Q: What does r2SCAN+U give for Mo2(PO4)3 [P-1]?
A: The average Bader charge of Mo is 2.71 e, the average Bader charge of P is 3.92 e and the average Bader charge of O is -1.43 e.

Task: estimate the r2SCAN+U+rVV10 result for AuTiF6 [C2/m].
Answer: volume per atom 13.6 Å³/atom

Q: What does r2SCAN meta-GGA give for AgGa2O2(PO4) [C2/c]?
A: The P–O nearest-neighbor distance is 1.53 Å, the Ga–O nearest-neighbor distance is 1.85 Å and the Ag–O nearest-neighbor distance is 2.37 Å.

Task: estimate the r2SCAN meta-GGA result for Nb14WMn [P4/mmm].
Answer: elastic stiffness C11 254 GPa, elastic stiffness C12 129 GPa, elastic stiffness C13 123 GPa, elastic stiffness C33 255 GPa, elastic stiffness C44 30.1 GPa and elastic stiffness C66 27.2 GPa

Task: estimate the r2SCAN meta-GGA result for La5AgSi2 [I4/mcm].
Answer: average Bader charge of La 1.00 e, average Bader charge of Ag -1.76 e and average Bader charge of Si -1.63 e

Task: estimate the r2SCAN meta-GGA result for Au2Zn4Sn [P42/mnm].
Answer: volume per atom 17.9 Å³/atom

Task: estimate the r2SCAN meta-GGA result for Pd5Zn4In [P4/mmm].
Answer: intraband plasma frequency 6.28 eV, square root of the mean-square Fermi velocity 8.10 ×10⁵ m/s, ρλ 10.7 ×10⁻¹⁶ Ω m², ω_p,min 5.87 eV, maximum plasma frequency 6.47 eV and product of bulk resistivity and mean free path (ρ_0λ) along the optimal axis 9.48 ×10⁻¹⁶ Ω m²

Task: estimate the r2SCAN meta-GGA result for V2IrSi2 [P4/mbm].
Answer: net spin moment 0.00 μ_B/atom